Simulation summary

## hydroxylated monoclinic ZrO2(-111), with 2.3 terminal OH, 2.3 bridging OH and 2.3 H2O per nm², etch step *Zr + *OH + HCl(g) → *Zr-Cl + H2O(g) (HCl turning OH into H2O), 1.33 nm² supercell
r²SCAN+rVV10 results
outward surface dipole change per cell from before to after the step, with any gas-phase product removed: -0.17 e Å

## a-InGaZnO$_4$ cooled at a rate of 270 × 10¹² K/s, O atom (bonded to 2 In and 1 Ga at 1.83 to 2.30 Å), undefected host, quenched structure no. 3
HSE06 on r²SCAN geometries results
remark: such values missed their lab check; a learned potential made the glass
¹⁷O quadrupole coupling C_Q (eQV_zz/h): 5.46 MHz

## prereaction complex for gas-phase formation of Zr(HCOO)Cl$_3$ and HCl from ZrCl$_4$ and HCOOH by protonolysis, spin multiplicity 1
ωB97X-D3(BJ) results
S − S(separated reactants) at 298 K and 1 bar: -151.3 J/(mol K)
Σq_Hirshfeld (atoms of reactant 1): -0.19 e

## gaseous Sb(vinyl)⁺, cation of: vinylantimony
ωB97M-V//ωB97X-D3(BJ) results
multiplicity of the electronic ground state: 2

## pristine copper (111) substrate, surface Cu atom (bonded to 9 Cu, and to N of the adsorbate; 0.1 Å above the adsorbate-free surface's top heavy atom; one of 2 alike) beside intact adsorbed N2H4, adsorbed at a surface density of 1.14 × 10¹⁴ per cm²
r²SCAN ΔSCF on r²SCAN+rVV10 geometries results
Fermi-referenced Cu 2p3/2 XPS binding energy calibrated to a single measured peak: 932.54 eV
Cu 2p3/2 CLS relative to the substrate component: -0.27 eV
initial-state contribution to the substrate-referenced copper 2p3/2 binding-energy shift: -0.26 eV
final-state contribution to the Cu 2p3/2 core-level shift relative to the substrate peak: -0.01 eV

## gas-phase dissociative electron attachment e⁻ + SiH(NMe2)2 → SiH(NMe2) + NMe2⁻
CCSD(T)//ωB97X-D3(BJ) results
remark: not checked against measurements
thermodynamic threshold (T = 0 K): 1.68 eV

## O vacancy with added F near the interface of Al2O3 on GaN(0001), amorphous Al$_2$O$_3$ on GaN(0001) (Ga face), interface no. 1, 0.8 Å from the interface into the Al$_2$O$_3$
HISS results
remark: one site in one model; a lower structure may be missing; not checked against measurements
ΔE$_{rxn}$ for passivation at E$_F$ = (E$_C$ + E$_V$)/2 of GaN (molecular F$_2$ reservoir, negative = exothermic): -5.46 eV
passivation reaction energy (negative if exothermic) from HF, releasing 1/2 H2 (Fermi level at mid-gap of GaN): -2.42 eV

## gaseous Ru(C6H6), name: (benzene)ruthenium
B2GP-PLYP-D3(BJ)//ωB97X-D3(BJ) results
remark: the singlet is spin-contaminated, so the true gap is probably about twice this
ΔE(triplet → singlet) excluding zero-point energy: 0.32 eV

## bare α-Al2O3(0001), Si atom (bonded to 2 H and 2 N, and to O of the surface) of intact adsorbed SiH2(NHtBu)2, coverage 0.73 per nm²
r²SCAN on r²SCAN+rVV10 geometries results
remark: partly dissociated, with a bond stretched by over 18%; a bond of the surface opens
ground-state q$_{Bader}$(Si): 2.88 e
QTAIM charge of Si in the presence of the core hole, including the hole's charge: 2.36 e
Bader electron gain ΔN of the adsorbate in response to core ionization (overestimates the transferred charge): 0.28

## gaseous CoCl2(OH)⁻, quartet, anion of: dichloro(hydroxo)cobalt
ωB97X-D3(BJ) results
ZPE: 0.389 eV
ω$_{min}$ (harmonic): 79 1/cm
highest normal-mode frequency (harmonic): 3903 1/cm

## reaction NiCp(NO)* → Ni(Cp)* + NO* on Ni(111)
harmonic transition-state theory on optB88-vdW//rev-vdW-DF2 results
remark: the same calculation in rev-vdW-DF2 missed its lab check on barriers
log10 of the forward rate constant in s⁻¹ at 200 °C: 8.9
log10 of the forward rate constant in s⁻¹ at 300 °C: 9.7
log10 of the forward rate constant in s⁻¹ at 400 °C: 10.3
log10 of the reverse rate constant in s⁻¹ at 300 °C, per site at unit coverages: 6.9
log10 of the reactive sticking probability at 300 °C: 0.0

## clean (111) surface of platinum, reaction MoCl5 → MoCl4* + Cl*, 1.07 nm² surface unit cell
rev-vdW-DF2//r²SCAN+rVV10 results
remark: r2SCAN+rVV10 missed its lab check on barriers; its electronic state is in doubt
apparent barrier (transition state vs. separated reactants): -2.36 eV

## gas-phase dissociative ionization e⁻ + InMe2(NHtBu) → InMe2⁺ + NHtBu + 2 e⁻
ωB97M-V//ωB97X-D3(BJ) results
remark: not checked against measurements
thermodynamic threshold (T = 0 K): 8.85 eV

## free pair of neutral helium and ruthenium atoms, lowest electronic state found, head-on collision, vs. center-of-mass energy
scalar-relativistic CCSD(T) results
remark: not checked against measurements; less sure, as one determinant describes the pair poorly
distance of closest approach r$_0$ at E = 3000 eV: 0.1505 Å

## free pair of neutral selenium and tungsten atoms, lowest-energy electronic solution found, vs. two non-interacting atoms
scalar-relativistic CCSD(T) results
remark: not checked against measurements; lacks spin-orbit coupling, which matters here; less sure, as one determinant describes the pair poorly
interaction energy at a separation of 2 Å: -3.345 eV
interaction energy at a separation of 2.2 Å: -3.962 eV

## gaseous HfH3Cl⁺, doublet, rearranged, cation of: chlorotrihydridohafnium
ωB97X-D3(BJ) results
ZPE: 0.582 eV
ω$_{min}$ (harmonic): 100 1/cm
highest normal-mode frequency (harmonic): 4070 1/cm

## gas-phase reaction [Sc(vinyl)3]2 → 2 Sc(vinyl)3
a collision-limit estimate on CCSD(T)//PBE0-D3(BJ) results
remark: not checked against measurements
upper-bound log10 k(p→∞) at 200 °C, with k in s⁻¹: 0.6
upper-bound log10 k(p→∞) at 300 °C, with k in s⁻¹: 4.0
upper-bound log10 k(p→∞) at 400 °C, with k in s⁻¹: 6.3

## dissociation of adsorbed CH$_2$CHCHCH$_2$O into adsorbed CH$_2$CHCHCH$_2$ and O on Rh(111)
rev-vdW-DF2 results
remark: not checked against measurements
reaction energy E$_{rxn}$, non-interacting separate adsorbates: -0.59 eV

## pristine iridium (111) substrate, Mo atom (bonded to 6 C, and to 2 Ir of the surface) of intact adsorbed Mo(CO)6, adsorbed at a surface density of 0.98 × 10¹⁴ per cm²
r²SCAN ΔSCF on r²SCAN+rVV10 geometries results
remark: its lab check passed, but had no case like this; its calibration, in a metal, may not carry over; at best metastable, as a reacted form is lower; less sure for a transition metal in a compound
Fermi-referenced Mo 3d5/2 XPS binding energy calibrated to a single measured peak: 227.67 eV

## monoclinic HfO2 in P21/c, Al on Hf's site next to interstitial F, charge -2, on the O site with 3 Hf at 2.04 to 2.14 Å, atom: F with 3 Hf at 2.14 to 2.49 Å, 7 O at 2.37 to 2.75 Å and 1 Al at 2.68 Å, part of the defect
PBEsol ΔSCF on r²SCAN geometries results
remark: such values missed their lab check, which had only other elements
F 1s core-level binding energy shift relative to substitutional F on the O site in charge state +1: -1.92 eV

## dissociation of MoCl$_2$(CO)⁻ into MoCl(CO) and Cl⁻ in the gas phase
ωB97M-V//ωB97X-D3(BJ) results
remark: not checked against measurements
D(0 K): 2.39 eV

## antipolar orthorhombic (Pbca) ZrO2 with Ge on 6.25% of the cation sites, clamped to the polar phase's (111) plane at +2% biaxial strain, in its own lowest orientation, one quasi-random Zr30Ge2O64 cell
HSE06 on r²SCAN+rVV10 geometries results
remark: not checked against measurements
theoretical band-gap energy (counting any defect levels): 4.85 eV

## single Se atom on a freestanding h-BN monolayer with one B vacancy
RPBE-D3(0) on r²SCAN+rVV10 geometries results
remark: r2SCAN+rVV10 missed the one such barrier measured; only between two bound sites, not for getting free; leaving the opening costs more; partly strain, at r2SCAN+rVV10's lattice constant
E$_a$ for sheet penetration from the landing site: 3.42 eV

## cyclo[CH(SiI$_3$)CHCHCHCH]* ⟶ cyclo[CH(SiI$_2$)CHCHCHCH]* + I* on TaSi$_2$(10-12) with Si termination
harmonic transition-state theory on RPBE//rev-vdW-DF2 results
log10 of the reactive sticking probability at 300 °C: -19.9